Calculated properties

rev-vdW-DF2//r²SCAN+rVV10 gives the removal of one surface atom as SiH4(g) on H-terminated Si(110) (one H per top Si atom) with 6.4 H per nm² additionally adsorbed (1.25 nm² cell) (remark: not checked against measurements; a rebuilt layer, which a real surface needn't reach; an upper bound) a removal energy at the easiest site found, with any ligands taken from the surface of 1.91 eV.

r²SCAN+rVV10 predicts that V/N co-substituted polar orthorhombic HfO2, V at 6.25% of the cation sublattice and N at 3.12% of the anion sublattice (stress-free, one quasi-random Hf30V2O62N2 cell) (remark: not checked against measurements) has an ε∞ (mean) of 4.95.

ωB97M-V//ωB97X-D3(BJ) predicts that the gas-phase dissociation TaCl5(NCMe)⁻ → TaCl4(NCMe)⁻ + Cl (NCMe: acetonitrile) (remark: not checked against measurements) has a fragmentation energy at 0 K of 4.09 eV.

HSE06 gives interstitial Ni in As2Se3 in C2/m (remark: a lower state may be missing; a further charge may be stable; this method missed its lab check) a q_max (stable charge states) of 2 e and a lowest stable defect charge state of 0.00 e.

optB88-vdW//rev-vdW-DF2 gives the reaction Al(CH3)Cl* → AlCl* + CH3* on Mo(321) (remark: this method puts whole depositions too far uphill) a reaction energy for separately adsorbed reactants and products of -0.76 eV.

RPBE//r²SCAN+rVV10 gives the reaction N-H* + ZrCl4 → N-ZrCl3* + HCl (first ligand exchange) on β-Si3N4(0001) with 6.0 NH2 and 6.0 NH per nm² (1.50 nm² cell) (remark: r2SCAN+rVV10 missed its lab check on barriers; a higher saddle may lie on the way) a transition state energy with respect to the isolated reactants of 1.11 eV and a reverse barrier from an intermediate of 0.55 eV.

transition-state theory on ωB97M-V//r²SCAN+rVV10 predicts that the reaction OMe* + SiMe3(NMe2) → NMe2* + SiMe3(OMe) (SiMe3(NMe2) = (dimethylamino)trimethylsilane) on α-cristobalite SiO2(101) with a surface OCH3 density of 4.9 nm⁻² (1.63 nm² cell, gas at 10 Pa) (remark: r2SCAN+rVV10 missed its lab check on sticking probabilities; a lower, reacted state exists) has an Arrhenius activation energy of the reaction from the adsorbed state at 250 °C of 1.68 eV, a log10 of the surface reaction rate constant relative to the adsorbed state, k in s⁻¹, T = 250 °C of -7.4, a log kb (base 10, backward reaction, s⁻¹) at 250 °C of -7.2 and a lg of the reactive collision probability at the surface at 250 °C of -20.8.

one-shot HSE06 on r²SCAN+rVV10 orbitals and geometries predicts that a free-standing (001) film of 6 cation layers cut from anatase (I41/amd) TiO2 (2×2 cell, with 3 H2O taken up on each face per 57 Å² cell) (remark: not checked against measurements; sensitive to the arrangement of H) has an IE shift vs. bare film (from bulk Ev, avg. of both faces) of -0.09 eV.

r²SCAN-D4//ωB97X-D3(BJ) predicts that gaseous BF2(NH3) (name: amminedifluoroboron) (remark: not checked against measurements; a structure keeps a stray imaginary mode) has an adiabatic IP of 5.52 eV.

B3LYP-D4/C-PCM gives the intermediate in the aqueous cleavage of the Si-O bond of Si(OH)3-OH by F⁻ (3 further explicit waters, etchant at 1 mol/L, associative path; at this point: adduct) a Si(central)–O(leaving) bond length of 1.742 Å, a Si–F distance to the incoming group of 1.768 Å and an angle between the newly formed bond and the leaving-group bond of 178 degrees.

LDA gives tetragonal (P42/nmc) ZrO2 (clamped to the polar phase's (011) plane at -2% biaxial strain, in its own lowest orientation) (remark: not checked against measurements) a shortest cell edge in the pseudocubic setting of 5.011 Å, an intermediate pseudocubic lattice parameter of 5.011 Å and a longest pseudocubic lattice constant of 5.109 Å.

a collision-limit estimate on r²SCAN-D4//PBE0-D3(BJ) gives the gas-phase reaction BMe2(NHEt) → BMe2 + NHEt (remark: not checked against measurements) a log10(k∞,max/s⁻¹) at 200 °C of -36.3, a log10(k∞,max/s⁻¹) at 300 °C of -26.5 and a log10(k∞,max/s⁻¹) at 400 °C of -19.6.

r2SCAN gives cerium-doped tetragonal-phase Hf0.5Zr0.5O2 (P42/nmc), doping level 6.25% of cation sites (clamped to the polar phase's (001) plane at -2% biaxial strain, in its own lowest orientation, one quasi-random Hf15Zr15Ce2O64 cell) (remark: not checked against measurements) an ε∞ (mean) of 5.07.

transition-state theory on optB88-vdW//r²SCAN+rVV10 gives the reaction HfCl4 → HfCl3* + Cl* on amorphous Ta2O5 with 4.7 OH per nm² (1.27 nm² cell, gas at 10 Pa) (remark: r2SCAN+rVV10 missed its lab check on sticking probabilities; an unconfirmed saddle; one patch of a glass that a learned potential made; the product can fall back, so it assumes a further step that takes 1 s; the slab has a lower form; with estimated vibrations) a log10 of the site-normalised net rate (s⁻¹) at 150 °C, parallel reactions not considered of -2.8, a log10 of the site-normalised net rate (s⁻¹) at 250 °C, parallel reactions not considered of -2.4, a log10 of the site-normalised net rate (s⁻¹) at 350 °C, parallel reactions not considered of -2.2 and a log10 of the site-normalised net rate (s⁻¹) at 450 °C, parallel reactions not considered of -2.3.

r²SCAN+rVV10 gives Gd-doped wurtzite AlN with Gd on 16.7% of cation sites ((0001) film at +2% biaxial strain, one quasi-random Al40Gd8N48 cell, single domain) (remark: not checked against measurements) an e33 of 1.96 C/m², an e31 of -0.59 C/m², an e15 of -0.26 C/m² and an effective piezoelectric stress coefficient e31,f of a clamped film of -1.38 C/m².

transition-state theory on r²SCAN+rVV10 gives the reaction [S]* + Hf(OtBu)4 → OtBu* + [S]Hf(OtBu)3* (Hf(OtBu)4 = tetrakis(tert-butoxo)hafnium) at a full inhibitor layer of butanethiol (bound by BuSH → C4H9* + S* + ½ H2; 2.7 per nm²), less one molecule per cell, on bare W(110) (1.48 nm² cell, gas at 10 Pa) (remark: not checked against measurements; from a constrained structure, not a true saddle; with estimated vibrations) a log10 of the frequency factor for reaction of the adsorbed molecule in s⁻¹ at 250 °C of 9.7 and a log10 of the surface reaction rate constant relative to the adsorbed state, k in s⁻¹, T = 250 °C of 0.0.